* Cs3AgF7 [P4/mbm]: HSE06 computed direct gap Eg^dir 1.09 eV
* MgCdCl4 [C2/m, no. 12]: r2SCAN+rVV10 computed direct gap Eg^dir 4.71 eV